Simulation summary

HSE06 ΔSCF on r2SCAN geometries gives a complex of a Si atom occupying an In lattice site and an interstitial H atom in zinc-blende indium phosphide (charge 0, atom: P with 1 Si at 2.30 Å and 3 In at 2.59 Å, 2.3 Å from the defect) (remark: such values missed their lab check, which had only other elements; one k-point can split like atoms by about 0.3 eV) a P 2p core-level shift relative to the perfect crystal of 0.28 eV. r2SCAN ΔSCF on HSE06 geometries predicts that a P atom (bonded to 1 P at 2.36 Å and 3 In at 2.46 to 2.57 Å; bonded to the added P; 2.2 Å into the InP from the interface) at P on In's site (charge 0; 0.4 Å into the InP from the interface) in a stack of Al$_{2}$O$_{3}$/In-terminated InP(001) (remark: atoms' shifts narrowly missed their lab check; one small model of the interface; this charge may be bound only by the small cell) has a P 2p XPS peak shift towards higher binding energy from the mean peak position inside defect-free InP of -0.01 eV. HSE06 ΔSCF on r2SCAN geometries predicts that a complex of a La atom occupying a Zr lattice site and a P atom occupying a Si lattice site in tetragonal zirconium silicate (space group I4$_{1}$/amd) (charge 0, atom: P with 4 O at 1.53 to 1.55 Å, part of the defect) (remark: such values missed their lab check, which had only other elements) has a P 2p core-level binding energy shift relative to substitutional P on the Si site in charge state +1 of -0.45 eV.